DFT results

* HfZr3O8 (C222): MACE-MPA-0 (machine-learned potential) bulk elastic modulus 156 GPa
* hexagonal LaCl3, neutral point defect V_{La}, 24-atom cell, La-rich: r2SCAN E_f 14.16 eV
* GeSiO4 (P2_1/c), (010) surface, 6.5 Å film: HSE06@PBE CBM depth below vacuum 5.04 eV
* TiVO4 (I-4m2), (100) surface, 3.8 Å film: LDA (remark: doubtful: it includes the strain energy of another functional's geometry) surface energy σ 0.74 J/m^2
* TiNiSi2 (Pmn2_1), (100) surface, 7.6 Å film: PBE nearest-neighbor distance averaged over all atoms 2.403 angstrom, geometric slab thickness excluding atomic radii 5.983 angstrom, shortest nearest-neighbor distance 2.317 angstrom
* RuIr (R-3m), (11-20) surface, 6.7 Å film: PBEsol density of states within about 0.2 eV of the Fermi energy 1.304 states/eV per atom
* Ti3Hf2C2N3 (R3m), neutral point defect V_{C} (site 2 of 2), 40-atom cell, from the pure elements: MACE-MPA-0 (machine-learned potential) E_f 1.55 eV
* Cu2GaAl2 (P3m1), (11-20) surface, 8.2 Å film: rev-vdW-DF2 (remark: doubtful: it includes the strain energy of another functional's geometry) surface energy σ 0.92 J/m^2